First-principles data

At the HSE level, Ga₄In₃SbAs₆ [Cm] shows a volume of 26.0 Å³ per atom.
According to r²SCAN, intermetallic CoAg₇ [Fmmm] has a volume of 16.7 Å³ per atom.